Simulation summary

r2SCAN run on tetragonal MgGaAlTe4 (space group I-4) finished: mass density = 4.58 g/cm3, cohesive energy Ec = 3.12 eV atom⁻¹
r2SCAN+U run on Ni(NO3)2 (space group I41/a), (101) surface finished: surface energy per unit area = 0.13 J/m2
r2SCAN run on orthorhombic LaSm2SbO7 (space group Cmcm) finished: formation enthalpy = -3.19 eV atom⁻¹
r2SCAN run on monoclinic CaLaTh2N4 (space group P2/m) finished: mass density = 8.34 g/cm3, energy above the convex hull of competing phases = 26 meV per atom, cohesive energy Ec = 6.27 eV atom⁻¹, Fermi-level density of states = 0.22 per eV per atom
the study of adsorption in BEEF-vdW (on RPBE's structures) run on tetragonal Hf2Zr4Ru5Pt2(001) surface (space group I4/mmm) finished: σ_BEEF-vdW(ΔE_ads(H)) = 0.11 eV, BEEF-vdW ensemble standard deviation of the OH adsorption energy = 0.11 eV, BEEF-vdW ensemble uncertainty in the adsorption energy difference between H and OH = 0.09 eV
r2SCAN+U run on rhombohedral Zn11Fe6Ti6O32 (space group R3) finished: net magnetic moment μ = 0.00 μ_B/atom
r2SCAN run on RbHf2Zr2TiN6 (space group P-3m1) finished: mean atomic volume = 12.8 Å3/atom
HSE06 run on orthorhombic Mg3ZnTe4 (space group Pmn21) finished: computed lowest direct bandgap = 2.98 eV, computed band-gap energy (incl. SOC) = 2.68 eV, mass density = 4.13 g/cm3, energy above the convex hull of competing phases = 9 meV per atom
PBEsol run on TaPd5Te (space group P4/mmm) finished: net magnetic moment μ = 0.00 μ_B/atom
r2SCAN+U ΔSCF, scaled to measurement run on BaSr(O2)2 (space group C2/m) finished: predicted lowest Ce³⁺ 4f → 5d excitation energy = 3.07 eV
r2SCAN run on monoclinic iron diboride (FeB2) (space group P21/m) finished: formation enthalpy = -0.11 eV atom⁻¹
r2SCAN+rVV10 run on CsBa3(CN2)(N3)F4 (space group P-421m) finished: net magnetic moment μ = 0.00 μ_B/atom
r2SCAN run on tetragonal La4CuSb4 (space group P-4m2) finished: mass density = 6.42 g/cm3, cohesive energy Ec = 4.61 eV atom⁻¹, Fermi-level density of states = 0.28 per eV per atom
r2SCAN run on hexagonal Nb3W2Si3C(21-30) surface (space group P63/mcm) finished: surface energy per unit area = 2.39 J/m2
r2SCAN run on tetragonal Mg2RuRh (space group I4/mmm) finished: bulk modulus B0 = 120 GPa
r2SCAN run on orthorhombic Sc2Pt(010) surface (space group Pnma) finished: surface energy per unit area = 1.47 J/m2
r2SCAN run on orthorhombic Mn2FeAl (space group Imm2) finished: mass density = 6.18 g/cm3, energy above the convex hull of competing phases = 25 meV per atom, cohesive energy Ec = 3.84 eV atom⁻¹, Fermi-level density of states = 0.42 per eV per atom
the study of a defect (r2SCAN, against HSE06's band edges) run on orthorhombic CaTbScO4 (space group Pnma), oxygen vacancy (VO) finished: O vacancy formation energy under O-poor conditions with the Fermi level at mid-gap = -1.90 eV
r2SCAN+U+rVV10 run on triclinic ferric molybdate (Fe2Mo3O12) (space group P-1) finished: maximum magnetic moment on an individual atom = 3.99 Bohr magnetons, magnetization = 0.00 T, min(E_non-FM) − EFM = -8 meV per magnetic atom; vs expt.: Fe2Mo3O12 (monoclinic, P21/c): ordered moment = 4.34 μB (for Fe, 2 K, average over the Fe sites, powder neutron diffraction)
r2SCANh run on monoclinic La8AgGa15O36 (space group P2) finished: computed bandgap energy = 2.15 eV
r2SCAN run on triclinic H3P7O9(001) surface (space group P-1), alternative slab cut (remark: perhaps lowered by a distortion) finished: surface energy per unit area = 0.19 J/m2
r2SCAN+U run on tetragonal CrMoO4 (space group P-421m) finished: OH adsorption free energy = 0.72 eV, OER overpotential = 0.31 V, free energy change from *OH to *O = 1.54 eV, unsigned offset of the step free energy ΔG(OH → O) from 1.6 eV = 0.06 eV
r2SCAN+rVV10 run on Sr2PBr (space group R-3m) finished: mean atomic volume = 31.3 Å3/atom
r2SCAN run on cubic Mo3In(210) surface (space group Pm-3n) finished: work function φ = 4.30 eV
r2SCAN+rVV10 run on monoclinic Ag2GeTe3(110) surface (space group Cc) finished: surface energy per unit area = 0.42 J/m2
r2SCAN run on monoclinic Ce8BiTh3O24 (space group P2/m) finished: net magnetic moment μ = 0.00 μ_B/atom
r2SCAN run on tetragonal RbLaIr4Ge2Si2 (space group P4/mmm) finished: mean atomic volume = 20.5 Å3/atom
r2SCAN run on orthorhombic LaTiN2 (space group Pmmn) finished: computed bandgap energy = 0.00 eV
r2SCAN run on W35C37 (space group P-6m2), interstitial H finished: E_bind (single H interstitial) = -0.03 eV, relaxation volume Ω_rel of an interstitial hydrogen atom = 1.5 Å³, net cell magnetic moment change ΔM for one added H atom = 0.00 Bohr magnetons
r2SCAN run on orthorhombic MgSnF4 (space group Pnna) finished: mean atomic volume = 13.4 Å3/atom
r2SCAN run on tetragonal LaAgAl3 (space group I4mm) finished: formation enthalpy = -0.47 eV atom⁻¹
r2SCAN run on orthorhombic La3SbN (space group Pnma) finished: mass density = 6.70 g/cm3, cohesive energy Ec = 5.06 eV atom⁻¹, Fermi-level density of states = 0.43 per eV per atom